DFT results

formula & symmetry & functional & remark & ΔE$_{mix}$ vs. Cmc21 Mg$_{2}$GeO$_{4}$ and Cmc21 Zn$_{2}$GeO$_{4}$ [meV per atom] \\
\hline
Mg3ZnGe2O8 & Cm & HSE06 & doubtful: it includes the strain energy of another functional's geometry & -0.354 \\
MgZn$_{3}$Ge$_{2}$O$_{8}$ & Cm & LDA & doubtful: it includes the strain energy of another functional's geometry & 2.234 \\
MgZnGeO4 & Cmc21 & HSE06 & doubtful: it includes the strain energy of another functional's geometry & -0.854 \\